DFT results

* Ba-Sr-Zn compound BaSr4Zn5 (space group P4/mmm, No. 123): r²SCAN real part of the dielectric function at 633 nm -7.2, imaginary relative permittivity (2nk) at 633 nm 12